DFT results

## Ta3WRu2 [P4/mmm], neutral Ru-on-Ta antisite (14-fold site), 24-atom cell, from the pure elements
DFT-HSE06 results
remark: doubtful: it includes the strain energy of another functional's geometry
defect formation enthalpy ΔHf: 1.31 eV

## MgZn5S5Se [Cm], neutral Zn vacancy (site 1 of 5), 36-atom cell
DFT-r2SCAN results
total spin magnetic moment of the cell: 1.937 μ_B
maximum spin magnetic moment on a single atom: 0.305 μ_B

## Ru4FeIr4 [#139]
DFT-PBEsol results
ΔHf: -0.01 eV per atom

## WMo4S8Se2 [Cm], Re substituting for Mo (site 3 of 4), 1 in 12
r2SCAN+D3(BJ) results
length of lattice vector a: 5.532 angstrom
lattice parameter b: 3.194 angstrom
c: 31.17 angstrom
average nearest-neighbor distance at the 6-coordinate dopant site: 2.440 angstrom
volume change per atom: -0.217 %

## Pb3SnSe4 [P4/mmm], (110) surface, 12.1 Å film
HISS results
calculated band gap Eg: 1.46 eV

## Zr2Co2Al [Immm], (100) surface, 6.0 Å film
DFT-r2SCAN results
work function φ: 4.27 eV

## Rh2PtAl4 [#12]
r2SCAN+rVV10 results
V/N: 14.7 Å^3/atom

## NdOBr [P4/nmm], (100) surface, 4.0 Å film
DFT-PBEsol results
electron affinity χ: 4.61 eV